intermetallic Fe13CoIr2 in P4/mmm
functional: r²SCAN
calculated band gap: 0.00 eV

Rb2PtH6 (rubidium platinum hydride) in Fm-3m, V_Rb^×, cell size N_atoms = 36
functional: r²SCAN
M_tot per cell: 1 Bohr magnetons
highest spin moment of any atom: 0.025 Bohr magnetons

rhombohedral lanthanum aluminate, Nb_Al, 1 out of 8
functional: r²SCAN
remark: doubtful
highest spin moment of any atom: 0.920 Bohr magnetons

intermetallic Mg5PbNb2Ir8 in Fmm2, small pair separation
functional: LDA
remark: doubtful: the average over energy may be far from the value at the Fermi level itself, and can even change the other way
average DOS within approximately ±0.4 eV of the Fermi level: 0.398 states/eV per atom

ZnCdHg6Te8 (zinc cadmium mercury telluride) in Pm
functional: Stillinger-Weber (force field)
average volume per atom: 33.0 Å3/atom

Te in P212121, (010) surface, 4.2 Å film
functional: r²SCAN
ionization potential (IP): 5.14 eV
lab value: Te (P3121): ionisation energy 4.9 eV (photoemission threshold)

Ca3Al2Si2 (calcium aluminum silicide) in Immm
functional: r2SCAN+rVV10
average DOS within approximately ±0.2 eV of the Fermi level: 0.253 states/eV per atom

Y6MnAs2 (yttrium manganese arsenide) in P-62m, (10-10) surface plane, d_slab = 20.2 Å
functional: PBEsol
average DOS within approximately ±0.2 eV of the Fermi level: 0.882 states/eV per atom
spin polarization near EF: 12.52 %
highest spin moment of any atom: 2.082 Bohr magnetons

ZrPdSb in Pnma, (001) surface, 11.9 Å film
functional: mBEEF
calculated band gap: 0.00 eV

TiNbSi (titanium niobium silicide) in P-62m
functional: HISS+SOC
average DOS within approximately ±0.2 eV of the Fermi level: 0.404 states/eV per atom

intermetallic ZrIrCu(100) surface in Cmcm, d_slab = 4.2 Å
functional: HSE06
calculated band gap: 0.00 eV

Cs2PtF6 in Fm-3m, (110) surface, 9.5 Å film
functional: r²SCAN
specific surface energy: 0.17 J m⁻²

CrS8Sb3 in R-3m, F_i^×, cell size N_atoms = 24
functional: PBEsol+DMFT
long-time d-shell moment in the paramagnet (maximum over sites): 2.363 Bohr magnetons
maximum instantaneous local moment of a d shell: 2.844 Bohr magnetons

GaIn4P2Sb3 in P1, V_P^× (next to 4 In), 30 atoms per supercell, pure elements as reference
functional: PET-MAD-S 1.6 (machine-learned potential)
formation enthalpy: 2.39 eV

C4NTi4W in R-3m, S_N, 1 out of 4
functional: r²SCAN
substitutional energy: 2.34 eV

intermetallic Ir8Al(001) surface in I4/mmm, d_slab = 5.8 Å
functional: PBEsol
average DOS within approximately ±0.2 eV of the Fermi level: 1.375 states/eV per atom

hexagonal yttrium oxide in P-3m1, Nb_Y, 1 out of 18
functional: LDA
remark: doubtful: it includes the strain energy of another functional's geometry
substitutional energy: 5.14 eV

CaN2O4Ta2Zn in I-42m
functional: r²SCAN
excess enthalpy over a mechanical mixture of I4/mcm CaTaNO2 and I4/mcm ZnTaNO2: -3.578 meV/atom

KCdFBr2 in P21/m
functional: PBEsol
remark: doubtful
reciprocal of the direction-averaged inverse hole effective mass: 0.939 m_0

Sn3Te4 (tin telluride) in R-3m, Ne_i^×, cell size N_atoms = 28
functional: HSE06
remark: doubtful
average DOS within approximately ±0.4 eV of the Fermi level: 0.425 states/eV per atom

Fe8Pt in I4/mmm
functional: PET-OMat-S (machine-learned potential)
GH: 74.21 GPa
modulus of elasticity (Hill average): 192.0 GPa
stiffness matrix element C11: 214.9 GPa
stiffness matrix element C12: 122.3 GPa
stiffness matrix element C13: 126.5 GPa
stiffness matrix element C33: 213.7 GPa

intermetallic Ba2Ag4InSn3 in C222, Ge_Sn (5-fold site), 1 out of 9
functional: HISS
average DOS within approximately ±0.4 eV of the Fermi level: 0.425 states/eV per atom

intermetallic LaTa2Ru3 in P4/mmm, Ru_i^×, 24 atoms per supercell, pure elements as reference
functional: MS-PBEl
remark: doubtful: it includes the strain energy of another functional's geometry
formation enthalpy: 3.93 eV

intermetallic AgAl(001) surface in Fd-3m, d_slab = 4.0 Å
functional: r²SCAN
remark: doubtful: the k-mesh, or the interpolation on it, may be too coarse
average DOS within approximately ±0.2 eV of the Fermi level: 0.409 states/eV per atom